First-principles data

amorphous Ga-Zn-O with Ga:Zn = 1:1, Zn atom (bonded to 5 O; 3.09 Å from the defect) at an O vacancy holding one H (charge +1; as H on metal; the missing O was bonded to 3 Ga; nearest metals Ga at 1.7 Å, Ga at 2.0 Å, Ga at 2.7 Å, Zn at 3.2 Å and Zn at 3.2 Å) / HSE06 on r2SCAN geometries (remark: such values missed their lab check; a learned potential made the glass) / electric quadrupole interaction constant C_Q(⁶⁷Zn) 13.5 MHz
InGaZnO4 (amorphous), Zn atom (bonded to 5 O; 2.40 Å from the defect) at an O vacancy holding two H (charge +2; as one H on metal and a hydroxyl; the missing O was bonded to 1 In and 2 Ga; nearest metals Ga at 1.9 Å, Ga at 2.1 Å, In at 2.3 Å, Zn at 2.9 Å and Zn at 3.1 Å) / HSE06 on r2SCAN geometries (remark: such values missed their lab check; a learned potential made the glass; includes a lasting rearrangement of the glass) / electric quadrupole interaction constant C_Q(⁶⁷Zn) -17.6 MHz
amorphous In-Zn-O with In:Zn = 1:5, Zn atom (bonded to 4 O; 3.94 Å from the defect) at an O vacancy holding one H (charge +1; as H on metal; the missing O was bonded to 3 In; nearest metals In at 2.1 Å, In at 2.2 Å, In at 2.9 Å, In at 3.5 Å and Zn at 3.6 Å) / r²SCAN (remark: such values missed their lab check; a learned potential made the glass) / electric quadrupole interaction constant C_Q(⁶⁷Zn) -16.6 MHz / EFG tensor asymmetry 0.74
amorphous oxide with a metal composition of In:Ga:Zn = 1:3:6, Zn atom (bonded to 4 O; 3.78 Å from the defect) at an O vacancy (charge +2; the missing O was bonded to 2 Ga and 2 Zn; nearest metals Zn at 2.4 Å, Ga at 2.4 Å, Zn at 2.5 Å, Ga at 3.0 Å and Zn at 3.1 Å) / r²SCAN (remark: such values missed their lab check; a learned potential made the glass) / electric quadrupole interaction constant C_Q(⁶⁷Zn) 26.2 MHz / EFG tensor asymmetry 0.39
amorphous In-Ga-Zn oxide (In:Ga:Zn = 3:2:1), Zn atom (bonded to 5 O at 2.01 to 2.18 Å), defect-free, quenched sample 2 / r2SCAN with semicore states (remark: such values missed their lab check; a learned potential made the glass) / electric quadrupole interaction constant C_Q(⁶⁷Zn) 18.2 MHz
amorphous Ga-Zn-O with Ga:Zn = 2:1, Zn atom (bonded to 5 O at 2.03 to 2.26 Å), defect-free, quenched sample 2 / HSE06 on r2SCAN geometries (remark: such values missed their lab check; a learned potential made the glass) / electric quadrupole interaction constant C_Q(⁶⁷Zn) 14.2 MHz
amorphous oxide with a metal composition of In:Ga:Zn = 1:1:2, Zn atom (bonded to 4 O at 1.93 to 2.07 Å), defect-free, quenched sample 1 / HSE06 on r2SCAN geometries (remark: such values missed their lab check; a learned potential made the glass) / electric quadrupole interaction constant C_Q(⁶⁷Zn) 27.1 MHz
amorphous oxide with a metal composition of In:Ga:Zn = 1:3:2, Zn atom (neighbours O at 1.91, 1.96, 1.97 and 2.11 Å; nearest metal Ga at 3.07 Å; 3.98 Å from the defect) at an O vacancy (charge +2; the missing O was bonded to 2 In, 1 Ga and 1 Zn; nearest metals Ga at 2.1 Å, In at 2.3 Å, Zn at 2.5 Å, In at 2.7 Å and Ga at 3.6 Å) / LAK on r2SCAN geometries (remark: such values missed their lab check; a learned potential made the glass; includes a lasting rearrangement of the glass) / electric quadrupole interaction constant C_Q(⁶⁷Zn) -18.6 MHz / EFG tensor asymmetry 0.59
amorphous oxide with a metal composition of In:Ga:Zn = 4:1:1, Zn atom (bonded to 4 O at 1.92 to 2.04 Å), defect-free, quenched sample 4 / HSE06 on r2SCAN geometries (remark: such values missed their lab check; a learned potential made the glass) / electric quadrupole interaction constant C_Q(⁶⁷Zn) 24.2 MHz
amorphous In-Zn oxide (In:Zn = 1:3), Zn atom (neighbours O at 1.91, 2.00, 2.07 and 2.41 Å; H at 1.65 Å; nearest metal Zn at 2.86 Å; 1.65 Å from the defect) at an O vacancy holding one H (charge -1; as H on metal; the missing O was bonded to 4 Zn; nearest metals Zn at 1.3 Å, Zn at 1.7 Å, Zn at 1.7 Å, Zn at 2.8 Å and In at 3.3 Å) / LAK on r2SCAN geometries (remark: such values missed their lab check; a learned potential made the glass; it may ionize in a larger cell; metals trap two of the electrons, and in HSE06 such forms are almost never as stable as charge +1; includes a lasting rearrangement of the glass) / electric quadrupole interaction constant C_Q(⁶⁷Zn) 18.6 MHz / EFG tensor asymmetry 0.60
amorphous oxide with a metal composition of In:Ga:Zn = 5:1:6, Zn atom (bonded to 4 O at 1.92 to 2.00 Å), defect-free, quenched sample 2 / r2SCAN with semicore states (remark: such values missed their lab check; a learned potential made the glass) / electric quadrupole interaction constant C_Q(⁶⁷Zn) 10.9 MHz
amorphous Ga-Zn oxide (Ga:Zn = 1:5), Zn atom (bonded to 4 O; 2.81 Å from the defect) at interstitial H (charge +1; as a hydroxyl; nearest metals Zn at 2.4 Å, Zn at 2.4 Å, Zn at 2.6 Å, Zn at 2.8 Å and Zn at 2.8 Å) / HSE06 on r2SCAN geometries (remark: such values missed their lab check; a learned potential made the glass; includes a lasting rearrangement of the glass) / electric quadrupole interaction constant C_Q(⁶⁷Zn) -23.8 MHz
amorphous In-Zn-O with In:Zn = 1:1, Zn atom (bonded to 4 O at 1.94 to 2.00 Å), defect-free, quenched sample 2 / r²SCAN (remark: such values missed their lab check; a learned potential made the glass; the sign means little, as η is near 1) / electric quadrupole interaction constant C_Q(⁶⁷Zn) -16.1 MHz / EFG tensor asymmetry 0.90
amorphous oxide with a metal composition of In:Ga:Zn = 2:1:2, Zn atom (bonded to 4 O; 3.57 Å from the defect) at an O vacancy holding one H (charge -1; as H on metal; the missing O was bonded to 3 In; nearest metals In at 2.1 Å, In at 2.1 Å, In at 2.2 Å, Ga at 3.3 Å and In at 3.3 Å) / LAK on r2SCAN geometries (remark: such values missed their lab check; a learned potential made the glass; metals trap two of the electrons, and in HSE06 such forms are almost never as stable as charge +1) / electric quadrupole interaction constant C_Q(⁶⁷Zn) 15.5 MHz
amorphous In-Ga-Zn oxide (In:Ga:Zn = 1:1:4), Zn atom (bonded to 4 O; to 5 O without the defect; 2.30 Å from the defect) at interstitial H (charge +1; as a hydroxyl; nearest metals Zn at 2.3 Å, Ga at 2.5 Å, Zn at 2.5 Å, In at 2.6 Å and Zn at 2.9 Å) / r²SCAN (remark: such values missed their lab check; a learned potential made the glass; includes a lasting rearrangement of the glass) / electric quadrupole interaction constant C_Q(⁶⁷Zn) 19.1 MHz / EFG tensor asymmetry 0.89
amorphous In-Zn-O with In:Zn = 1:2, Zn atom (bonded to 4 O; 2.71 Å from the defect) at interstitial H (charge -1; as a hydroxyl; nearest metals Zn at 2.5 Å, Zn at 2.5 Å, Zn at 2.7 Å, In at 2.9 Å and Zn at 3.1 Å) / HSE06 on r2SCAN geometries (remark: such values missed their lab check; a learned potential made the glass; it may ionize in a larger cell; metals trap two of the electrons, and in HSE06 such forms are almost never as stable as charge +1; includes a lasting rearrangement of the glass) / electric quadrupole interaction constant C_Q(⁶⁷Zn) -23.1 MHz
amorphous oxide with a metal composition of In:Ga:Zn = 2:1:1, Zn atom (bonded to 5 O at 2.00 to 2.27 Å), defect-free, quenched sample 2 / r²SCAN (remark: such values missed their lab check; a learned potential made the glass) / electric quadrupole interaction constant C_Q(⁶⁷Zn) -20.2 MHz / EFG tensor asymmetry 0.41
amorphous oxide with a metal composition of In:Ga:Zn = 2:2:1, Zn atom (bonded to 5 O; to 4 O without the defect; 3.27 Å from the defect) at interstitial H (charge -1; as H on metal; nearest metals Zn at 1.6 Å, In at 1.9 Å, In at 3.0 Å, Zn at 3.3 Å and Zn at 3.3 Å) / LAK on r2SCAN geometries (remark: such values missed their lab check; a learned potential made the glass; usually not the lowest form at this charge; includes a lasting rearrangement of the glass) / electric quadrupole interaction constant C_Q(⁶⁷Zn) -27.3 MHz